compound & system & functional & remark & position of the 0/-1 level above the valence-band top of orthorhombic HfO$_2$ [eV] & position of the -1/-2 level above the valence-band top of orthorhombic HfO$_2$ [eV] \\
\hline
interface-adjacent O vacancy for o-HfO$_2$(100) on a-Al$_2$O$_3$ & 5.8 Å inside o-HfO$_2$ from interface #2, site with 3 Hf neighbours & HISS & one site in one model; a metastable level in HSE06; the same calculation in HSE06 missed its lab check & 6.21 & 6.13 \\
interface-adjacent O vacancy for o-HfO$_2$(100) on a-SiO$_2$ & 2-coordinated site (all Si) in amorphous SiO$_2$, 5.7 Å away from interface 1 & TASK & one site in one model; a metastable level in HSE06; includes a wider rearrangement of the stack; not converged with the cell's size; the same calculation in HSE06 missed its lab check & 4.52 & 4.76 \\